According to r2SCAN, ZnAuF5 (P-1, triclinic) (T = 300 K) has a cubic forces at classical thermal displacements percent of harmonic of 18, a four phonon percent of heat carrying phonons scattering of 18 and a tunnelling percent of conductivity of 14. At the HSE06 level, CdSO4 (Cmcm) shows an electronic permittivity of 2.70, a refractive index of 1.64, a birefringence of 0.012, a reflectance below the gap of 0.059 and an electronic polarisability of 6.82 Å³ per formula unit. According to r²SCAN+SOC, hole carriers in MgF2 (Pa-3, cubic) (remark: The holes are so heavy that they may hop rather than move in bands, which the calculation assumes) has a Seebeck coefficient at 600 K (doping 1e+18 per cm³) of 902 μV/K, a Seebeck coefficient at 600 K (doping 1e+19 per cm³) of 703 μV/K, a Seebeck coefficient at 600 K (doping 1e+20 per cm³) of 505 μV/K and a Seebeck coefficient at 600 K (doping 1e+21 per cm³) of 308 μV/K. At the r2SCAN level, Na4WO5 (P-1, triclinic) shows a static permittivity of 12.1.